crystal & symmetry & system & theory & remark & result \\
\hline
VIr$_4$Ni$_3$ & I4/mmm, #139 & - & v2-sregTM & - & DOS within ~0.2 eV of E$_F$ 1.087 states/eV per atom \\
ScRuIn$_5$ & P4/mmm, #123 & - & DFT (PBEsol) & - & DOS within ~0.2 eV of E$_F$ 0.430 states/eV per atom; modulus of rigidity (Hill average) 37.10 GPa; Young's modulus (Voigt–Reuss–Hill average) 97.11 GPa; C11 143.1 GPa; C12 42.28 GPa; C13 67.43 GPa \\
HfPt$_7$ & I4/mmm, #139 & - & DFT-LDA & - & DOS within ~0.2 eV of E$_F$ 0.910 states/eV per atom \\
YCoF6 & R-3 & on the lattice of InCoF6 & rMS-RPBEl & doubtful: the average over energy may be far from the value at the Fermi level itself, and can even change the other way & DOS within ~0.2 eV of E$_F$ 0.669 states/eV per atom \\
AlZnSbO & P4/nmm, #129 & - & mBEEF & - & DOS within ~0.2 eV of E$_F$ 0.345 states/eV per atom \\
Lu$_2$Pt$_5$Si$_2$ & P4/mmm, #123 & - & WC & - & DOS within ~0.2 eV of E$_F$ 0.332 states/eV per atom \\
Pd8TeSe & C2 & +2% biaxial strain in the (001) plane & r2SCAN+rVV10 & - & DOS within ~0.2 eV of E$_F$ 0.622 states/eV per atom \\
AuNi5 & C2/m & at 16 GPa & HSE06 hybrid DFT & - & DOS within ~0.2 eV of E$_F$ 0.249 states/eV per atom; spin polarization near E$_F$ -22.22 %; largest atomic spin magnetic moment 1.105 μ_B \\
SrLaRu$_2$Ge$_2$ & P4mm, #99 & shear strain of +2.25% between the [100] and [001] directions & HSE06 hybrid DFT & - & DOS within ~0.2 eV of E$_F$ 0.582 states/eV per atom; strain energy 0.986 meV/atom; shear stress component 0.612 GPa \\
SnPt$_2$S$_2$Se$_4$ & P-3m1, #164 & - & DFT-LDA & - & DOS within ~0.2 eV of E$_F$ 0.117 states/eV per atom \\
PtPdNi$_2$SiGe$_3$ & Pm, #6 & -0.8% uniaxial strain parallel to [001] & rSCAN & - & DOS within ~0.2 eV of E$_F$ 0.307 states/eV per atom \\
TiAg2Al4 & R-3m & - & WC & - & DOS within ~0.2 eV of E$_F$ 0.401 states/eV per atom \\
PbO2 & Fm-3m & at 3 GPa & rSCAN & - & DOS within ~0.2 eV of E$_F$ 0.231 states/eV per atom; mean magnitude of the group velocity on the Fermi surface 2.151 10⁵ m/s \\
Ca2LiAuIn4 & Amm2 & - & HSEsol+SOC & - & DOS within ~0.2 eV of E$_F$ 0.266 states/eV per atom \\
Sr$_2$BaNbO$_6$ & C2/m, #12 & fixed Sr$_2$CaNbO$_6$ cell & DFT (PBEsol) & - & DOS within ~0.2 eV of E$_F$ 0.877 states/eV per atom \\
double perovskite Ba$_2$CuOsO$_6$ & - & - & r2SCAN meta-GGA & - & DOS within ~0.2 eV of E$_F$ 0.687 states/eV per atom; spin polarization near E$_F$ 68.18 %; largest atomic spin magnetic moment 0.984 μ_B \\
Sc3RhCu2Ge3 & Amm2 & - & AM05 & - & DOS within ~0.2 eV of E$_F$ 0.550 states/eV per atom \\
Mn2CoPtNi2 & P4mm & - & DFT-LDA & - & DOS within ~0.2 eV of E$_F$ 1.335 states/eV per atom; spin polarization near E$_F$ 32.62 %; C11 242.0 GPa; C12 269.5 GPa; C13 207.4 GPa; C33 232.2 GPa \\
Sc$_2$Ir$_3$In$_2$ & R3m, #160 & - & HSE06 hybrid DFT & - & DOS within ~0.2 eV of E$_F$ 0.519 states/eV per atom \\
MnPt$_2$Ni$_3$ & Pmmm, #47 & external pressure of 4 GPa & r2SCAN meta-GGA & - & DOS within ~0.2 eV of E$_F$ 0.769 states/eV per atom; spin polarization near E$_F$ -49.62 %; largest atomic spin magnetic moment 3.762 μ_B \\
BaPd$_2$Zn & Pmmn, #59 & - & HSE06 hybrid DFT & doubtful & DOS within ~0.2 eV of E$_F$ 0.298 states/eV per atom \\
ReIr$_8$ & I4/mmm, #139 & - & DFT-LDA & - & DOS within ~0.2 eV of E$_F$ 0.741 states/eV per atom \\
Y$_2$TiCoSi$_2$ & P-4m2, #115 & - & DFT (PBEsol) & - & DOS within ~0.2 eV of E$_F$ 0.977 states/eV per atom; spin polarization near E$_F$ 9.59 %; largest atomic spin magnetic moment 0.204 μ_B \\
PtNi$_2$Cu$_3$ & Amm2, #38 & shear strain of +1.12% between the [001] and [100] directions & DFT (PBEsol) & - & DOS within ~0.2 eV of E$_F$ 0.709 states/eV per atom; strain energy 0.198 meV/atom; shear stress component 0.476 GPa \\
Mo2C & I4/mcm & - & r2SCAN meta-GGA & - & DOS within ~0.2 eV of E$_F$ 0.605 states/eV per atom \\
Au$_2$Al & Immm, #71 & fixed Cd$_2$Al cell & OFR2 & - & DOS within ~0.2 eV of E$_F$ 0.387 states/eV per atom; mean magnitude of the group velocity on the Fermi surface 9.877 10⁵ m/s \\
Pt$_5$Ag$_4$ & I4/mmm, #139 & - & LAK & - & DOS within ~0.2 eV of E$_F$ 0.481 states/eV per atom \\
PdAl$_2$ & Fm-3m, #225 & external pressure of 4 GPa & r2SCAN meta-GGA & - & DOS within ~0.2 eV of E$_F$ 0.360 states/eV per atom; mean magnitude of the group velocity on the Fermi surface 11.18 10⁵ m/s \\
Ag2CuIn2 & C2/m & +1.5% biaxial strain in the (010) plane & DFT-LDA & - & DOS within ~0.2 eV of E$_F$ 0.284 states/eV per atom; strain energy 3.935 meV/atom; average in-plane stress (tensile positive) 2.097 GPa \\
GeSb$_2$Se$_2$Te$_2$ & R-3m, #166 & - & HSE06 hybrid DFT & - & DOS within ~0.2 eV of E$_F$ 0.429 states/eV per atom \\
LaZn$_2$SbAs & P4/nmm, #129 & - & TASK & - & DOS within ~0.2 eV of E$_F$ 0.299 states/eV per atom \\
Zr$_4$PtSi$_4$ & C2/m, #12 & - & HSE06 hybrid DFT & - & DOS within ~0.2 eV of E$_F$ 0.417 states/eV per atom \\